{"compound": "H-WSTe/WSe₂ van der Waals bilayer (AbA CaC, upper layer ordered S-W-Te from the interface)", "system": "stacking sequence read from the bottom up, capital letters denote anions, lattice-matched by strain", "method": "LDA", "remark": "not checked against measurements", "E_VBM − E_vac (top side) [eV]": -3.762, "CBM energy referenced to the top-surface vacuum level [eV]": -3.303}
{"compound": "amorphous indium zinc oxide with an atomic In:Zn ratio of 1:5", "system": "O atom (bonded to 4 Zn; 2.76 Å from the defect) at an O vacancy holding one H (charge +1; as H on metal; the missing O was bonded to 1 In and 4 Zn; nearest metals Zn at 1.8 Å, Zn at 2.2 Å, In at 2.2 Å, Zn at 2.6 Å and Zn at 2.7 Å)", "method": "r2SCAN", "remark": "such values missed their lab check; a learned potential made the glass", "¹⁷O quadrupolar coupling constant C_Q [MHz]": 1.99, "EFG asymmetry parameter η": 0.88}
{"compound": "gaseous Ir(SiH3)(cod)", "system": "cod: 1,5-cyclooctadiene", "method": "ωB97X-D3(BJ)", "permanent electric dipole moment (μ) [D]": 4.33}
{"compound": "gaseous InBr3(SMe2)", "system": "name: tribromo(dimethyl sulfide)indium", "method": "PBE0-D3(BJ)//ωB97X-D3(BJ)", "remark": "not checked against measurements", "vertical ionization potential [eV]": 9.56, "vertical electron affinity (VEA) [eV]": 0.47, "adiabatic electron affinity (EA_a) [eV]": 1.67, "vertical electron detachment energy of the anion [eV]": 2.65}
{"compound": "the gas-phase dissociative ionization e⁻ + BCl → B + Cl⁺ + 2 e⁻", "method": "ωB97M-V//ωB97X-D3(BJ)", "remark": "not checked against measurements", "thermochemical threshold E_th(0 K) [eV]": 18.33}
{"compound": "TiSi₂(s) formation via TiCl₄(g) + 4 SiH₂I₂(g) → TiSi₂(s) + 2 SiCl₂(g) + 8 HI(g)", "method": "CCSD(T) with measured sublimation enthalpies and rev-vdW-DF2's formation energy of the solid", "reaction enthalpy at 298 K [eV]": 7.05}
{"compound": "tetragonal (P42/nmc) HfO2 with Pb on 3.12% of the cation sites and compensating vacancies on 1.56% of the O sites", "system": "stress-free, one quasi-random Hf31PbO63 cell", "method": "r2SCAN+rVV10", "remark": "the tetragonal cell is distorted, and is tetragonal only on average", "volumetric mass density [g/cc]": 10.526, "effective polar optical phonon frequency [cm^-1]": 259}
{"compound": "reaction Ta(NH)* → Ta* + NH* on N-terminated ε-TaN(10-11)", "method": "harmonic transition-state theory on rev-vdW-DF2", "remark": "this method missed its lab check on barriers; the saddle has no imaginary mode on a rigid slab; the barrier may be far too high, as the path may not begin at the reactant's lowest pose", "log10 k_f(200 °C) in s⁻¹": 1.5, "log10 k_f(300 °C) in s⁻¹": 3.5, "log10 k_f(400 °C) in s⁻¹": 4.9, "log10 of the reverse rate constant in s⁻¹ at 300 °C, per site at unit coverages": 7.8}
{"compound": "loss of Cl⁻ from TaHCl₂ on gas-phase electron attachment to leave neutral TaHCl", "method": "PBE0-D3(BJ)//ωB97X-D3(BJ)", "remark": "not checked against measurements; a ground state's spin is unsure", "thermochemical threshold E_th(0 K) [eV]": 1.72}
{"compound": "gas-phase reaction AlH(CH3)Br → Al(CH3)Br + H", "method": "optB88-vdW//PBE0-D3(BJ)", "remark": "not checked against measurements", "enthalpy of reaction at 298 K [kJ mol⁻¹]": 337.7}
{"compound": "H-terminated Si₀.₂₅Ge₀.₇₅(001)-(2×1)", "system": "reaction H* + H* → H2(g) (recombinative desorption) at neighbouring atoms of two dimers in one row (Si-H and Si-H), 2.51 nm² surface cell", "method": "transition-state theory on RPBE//r2SCAN+rVV10", "remark": "r2SCAN+rVV10 missed its lab check on barriers; one random arrangement of the alloy", "log10 k (k in s⁻¹) at 300 °C": -4.5, "log10 k (k in s⁻¹) at 400 °C": -1.7, "log10 k (k in s⁻¹) at 500 °C": 0.3}
{"compound": "InGaZnO₄ with an amorphous structure", "system": "O atom (bonded to 2 In and 1 Ga; to 3 In and 1 Ga without the defect; 1.58 Å from the defect) at interstitial H (charge -1; as a hydroxyl; nearest metals Ga at 2.3 Å, Ga at 2.5 Å, Zn at 2.8 Å, In at 2.9 Å and In at 3.0 Å)", "method": "LAK on r2SCAN geometries", "remark": "such values missed their lab check; a learned potential made the glass; it may ionize in a larger cell; metals trap two of the electrons, and in HSE06 such forms are almost never as stable as charge +1; includes a lasting rearrangement of the glass; the sign means little, as η is near 1", "¹⁷O quadrupolar coupling constant C_Q [MHz]": -3.08}